DFT results

Within DFT-PBE, CuGaSeTe in Cc is found to have an atomic volume of 25.4 A^3/atom.
Within DFT-PBE, CoCu in P-6m2 is found to have an atomic volume of 11.5 A^3/atom.